Computed values

Crystal & Space group & System & Functional & Remark & Result \\
\hline
amorphous oxide with a metal composition of In:Ga:Zn = 2:1:1 & - & In atom (bonded to 5 O at 2.02 to 2.23 Å), defect-free, melt-quenched sample 6 & LAK on r2SCAN geometries & such values missed their lab check, which had only other elements; a learned potential made the glass & quadrupole coupling C_Q of ¹¹⁵In 269 MHz \\
MoO$_2$Cl$_2$ + SiI$_3$ → MoO$_2$Cl + SiClI$_3$ reaction with all species adsorbed on the Si-terminated (112) surface of the tetragonal phase of MoSi$_2$ & - & - & harmonic transition-state theory on optB88-vdW//rev-vdW-DF2 & the same calculation in rev-vdW-DF2 missed its lab check on barriers; the surface itself rearranges; an adsorbate has partly split; close to its periodic image, so may depend on the cell's size; only an estimate, as no saddle converged & log10 of the backward rate constant in s⁻¹ (300 °C, per site at unit coverages) -4.1 \\
clean (110) surface of RuAl & - & N atom (bonded to 3 C, and to Ru of the surface) of intact adsorbed NMe3, adsorbed at a surface density of 1.00 × 10¹⁴ per cm² & r2SCAN+rVV10 & - & bond length N-C 1.48 Å; bond length N-Ru (to the surface) 2.34 Å; height above the adsorbate-free surface's top heavy atom 2.5 Å \\
methylated amorphous SiO$_2$ with 2.8 × 10¹⁴ Si-CH$_3$/cm² and 1.4 × 10¹⁴ OH/cm² (SiOCH model) & - & reaction O-H* + Hf(NEtMe)4 → O-Hf(NEtMe)3* + HNEtMe (Hf(NEtMe)4 = tetrakis(ethylmethylamido)hafnium), 1.45 nm² periodic slab model & rev-vdW-DF2//r2SCAN+rVV10 & not checked against measurements; one patch of a glass that a learned potential made; the slab may have a lower form & reaction energy (from the separated reactants to the adsorbed products) -2.27 eV; reaction energy (from the separated reactants to the separated products) -1.34 eV; reaction energy (from the separated reactants to the separated products, with the surface annealed) -1.52 eV; desorption energy of the gaseous product 0.93 eV \\
Au & Fm-3m & interstitial O, most stable site, O next to 4 Au, O taken from H2O with release of H2 & RPBE on rescaled r2SCAN geometries & the same calculation in r2SCAN missed its lab check on heats of solution & solution energy (without zero-point energy) 3.85 eV; solution energy (with zero-point energy from r2SCAN) 3.63 eV \\
Si$_{36}$F$_8$O$_{68}$ model of FSG (SiOF) containing 7 atom % F & - & reaction Si-F + HBr → Si-Br + HF of one molecule with one Si-F bond, lowest value found among bonds of this type & rev-vdW-DF2 on r2SCAN+rVV10 geometries & the same calculation in r2SCAN+rVV10 missed its lab check on reaction energies; the glass is a bond-switching model & reaction energy (from the free gas and the empty glass, with the by-product removed to the gas, negative if favourable) 0.39 eV \\
clean (110) facet of W & - & reaction Ta(NMe2)5 → Ta(NMe2)4* + NMe2* (Ta(NMe2)5 = pentakis(dimethylamido)tantalum) at a full inhibitor layer of (dimethylamino)trimethylsilane (bound by SiMe3(NMe2) → SiC5H14N* + ½ H2; 2.0 per nm²), less one molecule per cell,, 1.48 nm² periodic slab model & optB88-vdW//r2SCAN+rVV10 & not checked against measurements; a product has no bond to the surface, and might desorb & reaction energy (from the separated reactants to the adsorbed products) -1.17 eV \\
InCl$_2$⁻ + AsH$_3$⁺ ion-pair channel of gas-phase InCl$_2$(AsH$_3$) under electron impact & - & - & CCSD(T)//ωB97X-D3(BJ) & not checked against measurements & thermochemical threshold energy at 0 K 6.67 eV \\
5-atom Ir nucleus on a substrate-free MoS$_2$ monolayer with one S vacancy for every 16 top S sites & - & most stable structure located, not reacted with the substrate & PBEsol & the same calculation in r2SCAN+rVV10 missed its lab check; each separated part has a vacancy of its own; rests on an intact structure that is metastable against reacting with the surface & binding energy per atom against isolated adatoms (positive if bound) -0.02 eV; energy to detach one atom as an isolated adatom -0.88 eV; energy to split into adsorbed clusters of 3 and 2 atoms 0.04 eV \\
ligand-exchange equilibrium [TeOF$_4$(OH)]⁻ + HF ⇌ [TeOF$_5$]⁻ + H$_2$O in water & - & - & DLPNO-CCSD(T)/CBS//B3LYP-D4 plus ωB97M-V/SMD solvation with no outer waters & not checked against measurements, and ωB97M-V/SMD's mean absolute error on binding constants is 8.1 log units & log10 of the equilibrium constant at 25 °C 0.7 \\
gas-phase ion-pair formation e⁻ + Si(iPr)F2 → Si(iPr)F⁺ + F⁻ + e⁻ & - & - & B2GP-PLYP-D3(BJ)//ωB97X-D3(BJ) & not checked against measurements & thermochemical threshold energy at 0 K 10.06 eV \\
free-standing wurtzite (P6_3mc) AlN(0001) slab with 3 cation layers & - & 2×2 slab model with a 33 Å² cross section, F⁻/H⁺ added to the positive/negative side, 3 per side & one-shot HSE06 on r2SCAN+rVV10 orbitals and geometries & not checked against measurements; sensitive to the arrangement of H; the k-mesh can miss a band edge & electron affinity (from the bulk band edge, polarization's positive face) 4.21 eV; electron affinity (from the bulk band edge, polarization's negative face) -0.45 eV \\
amorphous oxide with a metal composition of In:Ga:Zn = 1:4:1 & - & O atom (bonded to 2 Ga and 1 Zn at 1.79 to 1.95 Å), defect-free, melt-quenched sample 2 & r2SCAN with semicore states & such values missed their lab check; a learned potential made the glass & quadrupole coupling C_Q of ¹⁷O 4.68 MHz \\
orthorhombic Hf0.5Zr0.5O2 between TiN(111) electrodes with 5.6 more O per nm² & - & O atom (bonded to 2 Zr at 2.08 to 2.28 Å and 2 Hf at 2.16 to 2.21 Å; 2.4 Å from the defect's centre; 4.1 Å into the orthorhombic Hf0.5Zr0.5O2 from the electrode's outer plane that the polarization points away from) at an O vacancy (3.8 Å into the orthorhombic Hf0.5Zr0.5O2 from the electrode's outer plane that the polarization points away from) in a stack & r2SCAN ΔSCF & atoms' shifts narrowly missed their lab check; one small model of the interface; the oxide has a head-to-head domain wall; the oxide's binding energies are probably too high & core-level O 1s binding energy (from the Fermi level, calibrated to one measured line) 531.81 eV \\
amorphous oxide with a metal composition of In:Ga:Zn = 1:1:4 & - & O atom (bonded to 1 Ga and 3 Zn; to 1 Ga and 2 Zn without the defect; 2.60 Å from the defect) at an O vacancy holding two H (charge 0; as two H on metals; the missing O was bonded to 2 Ga and 1 Zn; nearest metals Zn at 1.9 Å, Ga at 1.9 Å, Ga at 2.1 Å, Ga at 3.0 Å and Ga at 3.1 Å) & LAK on r2SCAN geometries & such values missed their lab check; a learned potential made the glass; includes a lasting rearrangement of the glass & quadrupole coupling C_Q of ¹⁷O -3.63 MHz \\
bare rutile TiO2(110) & - & ordered monolayer of the thiol C18H38S (R-SH → RS* + H*, R = octadecyl, H* on a surface anion), 2.61 molecules per nm², 1 per cell & optB88-vdW on rev-vdW-DF2 geometries & this kind of calculation missed its lab check; sensitive to the slab's thickness; such changes were mostly too negative & change in work function on coating (the step in the vacuum level, with no band bending) -0.73 eV \\
substitutional S on the Si sublattice at the Σ5 (210)/[001] STGB in fluorite NiSi$_2$ & - & solute coverage of one atom per 1.30 nm² & r²SCAN & not checked against measurements; the cut leaves faces that lie above the crystal's plain ones & Rice-Wang change in the work of separation per solute atom (negative if embrittling) (solute left where the cleavage finds it) -1.06 eV; change in the work of separation per area (solute left where the cleavage finds it) -0.13 J/m²; free-surface segregation energy from a substitutional site in bulk NiSi2 (negative if bound) (solute left where the cleavage finds it) -2.17 eV \\
uncovered (111) face of rhodium & - & C atom (bonded to H and 2 C, and to Rh of the surface; C-C 1.47 to 1.50 Å, C-surface Rh 2.09 Å) of intact adsorbed Ru(EtCp)2, adsorbed at a surface density of 1.01 × 10¹⁴ per cm² & r2SCAN ΔSCF on r2SCAN+rVV10 geometries & not checked against measurements; partly dissociated, with a bond stretched by over 18% & core-level C 1s binding-energy shift (relative to C bonded to H, 2 C and Ru in gaseous Ru(EtCp)2, 1.43, 1.43 and 2.18 Å from its heavy neighbours, after adding the adsorbate-free surface's work function) -1.03 eV; initial-state part of the C 1s shift (relative to C bonded to H, 2 C and Ru in gaseous Ru(EtCp)2, 1.43, 1.43 and 2.18 Å from its heavy neighbours, after adding the adsorbate-free surface's work function) 1.44 eV; final-state (screening) part of the C 1s shift (relative to C bonded to H, 2 C and Ru in gaseous Ru(EtCp)2, 1.43, 1.43 and 2.18 Å from its heavy neighbours, after adding the adsorbate-free surface's work function) -2.47 eV \\
aqueous conversion of [MoO2(C2HO4)2(H2O)2] (distorted octahedral, singlet, ligand bound by 2 carboxyl O, protonated at carboxyl O ×2) to [MoO2(C2HO4)2] (octahedral, singlet, ligand bound by 4 carboxyl O, protonated at carboxyl O ×2) & - & balanced by liquid water; ligand, in any protonation state: oxalate & LC-ωPBE-D3(BJ)/SMD//B3LYP-D4 with no outer waters & not checked against measurements & standard Gibbs energy change at 25 °C -29.9 kJ/mol \\
the aqueous cleavage of the Si-Ge bond of Si(GeH3)F2-GeH3 (a cluster model of SiGe) by HF2⁻ & - & 3 further explicit waters, etchant at 1 mol/L, associative path & ωB97M-V/C-PCM//B3LYP-D4 & this method missed its lab check & Gibbs energy of the reactant complex relative to the separated reactants (25 °C) 26.4 kJ/mol; Gibbs energy of the first intermediate relative to the separated reactants (adduct, 25 °C) 0.6 kJ/mol; Gibbs energy of the second transition state relative to the separated reactants (Si-F forms and H transfer, 25 °C) 32.1 kJ/mol; Gibbs energy of the second intermediate relative to the separated reactants (adduct, 25 °C) 13.2 kJ/mol; Gibbs energy of the third transition state relative to the separated reactants (Si-Ge breaks, 25 °C) 41.4 kJ/mol; Gibbs energy of the third intermediate relative to the separated reactants (with the bond broken and a new group on the center, 25 °C) 4.6 kJ/mol \\
intermetallic HfBe$_2$ & P6/mmm & crystal structure from r2SCAN & LAK & the lattice has imaginary phonons at 295 K in one or more functionals & product ρλ of resistivity and mean free path (constant mean free path, along a) 10.0 ×10⁻¹⁶ Ω m²; product ρλ of resistivity and mean free path (constant mean free path, along c) 7.25 ×10⁻¹⁶ Ω m²; product ρλ of resistivity and mean free path (constant mean free path, from the conductivity's mean over directions) 8.89 ×10⁻¹⁶ Ω m² \\
the gas-phase dissociative ionization e⁻ + MoCl4(NH2) → MoCl3(NH2) + Cl⁺ + 2 e⁻ & - & - & r2SCAN-D4//ωB97X-D3(BJ) & not checked against measurements & thermochemical threshold energy at 0 K 15.77 eV \\
4H-SiC & P63mc & B on Si's site, 4H polytype, charge 0, spin 1/2, on the hexagonal site of Si, about Cs symmetry, nucleus: C with 4 Si at 1.88 to 1.89 Å, 2.96 Å from the atom with the most spin & DD-PBE0 on HSE06 geometries & - & isotropic ¹³C hyperfine coupling a 10.2 MHz; axial ¹³C hyperfine coupling b (A∥ = a + 2b) 4.54 MHz; net spin on the atom (in its Voronoi cell) 0.041 electrons \\
SrTiO$_3$ (perovskite, 8 f.u. cell, 3 La in place of Sr, 3 Al in place of Ti) & - & single stress-free SQS cell, P1, axes a$_{pc}$ ≤ b$_{pc}$ ≤ c$_{pc}$ & LDA & the same calculation in r2SCAN+rVV10 missed its lab check; omits the quantum motion that keeps real SrTiO3 non-polar & soft-mode frequency along a 103 cm-1; soft-mode frequency along b 116 cm-1; soft-mode frequency along c 173 cm-1; soft-mode share of the ionic permittivity along a 0.12; soft-mode share of the ionic permittivity along b 0.12; soft-mode share of the ionic permittivity along c 0.13 \\
the gas-phase dissociative electron attachment e⁻ + 1-C4H8 → CH3CH2CHCH⁻ + H & - & parent molecule: 1-butene & PBE0-D3(BJ)//ωB97X-D3(BJ) & not checked against measurements & thermochemical threshold energy at 0 K 3.98 eV \\
AlH(N,N′-dimethylacetamidinato) adsorbate on Al/Co-terminated CoAl(110) & - & Me-amd: N,N'-dimethylacetamidinate & rev-vdW-DF2 & - & C-C bond length within the adsorbate 1.50 Å; Al-H bond length within the adsorbate 1.95 Å \\
monoclinic P21/c HfO$_2$ with 12.5% cation-site Nd doping and 3.12% of O sites vacant for charge compensation & - & unstressed, disorder represented by a single Hf$_{28}$Nd$_4$O$_{62}$ quasirandom cell & r2SCAN+rVV10 & - & monoclinic angle 98.6 degrees; volume per cation site 35.41 Å³ \\
gaseous ZrCp(NMe2)2 & - & name: (cyclopentadienyl)bis(dimethylamido)zirconium & ωB97M-V without VV10//ωB97X-D3(BJ) & not checked against measurements & mean static electronic polarizability 25.3 Å³ \\
second transition state of Si-O bond rupture in the wet etching of SiO$_2$ by aqueous HF$_2$⁻ (cluster model Si(OH)$_3$-OSi(OH)$_3$) & - & 2 further explicit waters, etchant at 1 mol/L, associative path; at this point: Si-O breaks and H transfer & B3LYP-D4/C-PCM & - & Si-O distance (bond to the leaving group) 1.933 Å; magnitude of the imaginary frequency 132 cm-1 \\
the gas-phase reaction Fe(acac)3 → Fe(acac)2 + acac & - & acac: acetylacetonato & ωB97M-V//PBE0-D3(BJ) & not checked against measurements; a ground state's spin is unsure & bond dissociation enthalpy at 298 K 201.7 kJ/mol; Gibbs energy of reaction at 298 K and 1 bar 143 kJ/mol; Gibbs energy of reaction at 500 K and 1 bar 101 kJ/mol; Gibbs energy of reaction at 700 K and 1 bar 59 kJ/mol \\
clean Ge(100)-p(2×2) with buckled dimers & - & BCl3 adsorbed, 1.28 nm² periodic slab model & transition-state theory on rev-vdW-DF2//r2SCAN+rVV10 & this method missed its lab check on desorption; the adsorbed molecule has a nearly broken bond & Arrhenius activation energy of molecular desorption (250 °C) 0.70 eV; log10 of the rate constant of molecular desorption in s⁻¹ (150 °C) 7.5; log10 of the rate constant of molecular desorption in s⁻¹ (250 °C) 9.1; log10 of the rate constant of molecular desorption in s⁻¹ (350 °C) 10.2; log10 of the rate constant of molecular desorption in s⁻¹ (450 °C) 10.9 \\
clean (100) surface of TiN & - & surface Ti atom (bonded to 5 N, and to C of the adsorbate; 0.1 Å above the adsorbate-free surface's top heavy atom) beside intact adsorbed W(CO)6, adsorbed at a surface density of 0.86 × 10¹⁴ per cm² & PBEsol ΔSCF on r2SCAN+rVV10 geometries & its lab check passed, but had no case like this; its calibration, in a metal, may not carry over & core-level Ti 2p3/2 binding energy (from the Fermi level, calibrated to one measured line) 454.69 eV \\